Computed values

Formula & Case & Method & Remark & Overall reaction energy per atom removed [eV] \\
\hline
amorphous HfF4 & reaction Hf* + 4 F* + 4 HCOOH(g) → Hf vacancy + Hf(HCOO)4(g) + 4 HF(g) at a top Hf atom (originally bonded to 6 F), 1.39 nm² cell & r²SCAN+rVV10 & this method missed its lab check on which materials etch; one site of one small amorphous model & 3.59 \\